1. CeGaIr in P-62m: r2SCAN calculated E_gap 0.00 eV
2. Ag2ClK3Te2 in R-3m: r2SCAN+rVV10 modulus of rigidity 15 GPa, Young's modulus (Y) 39 GPa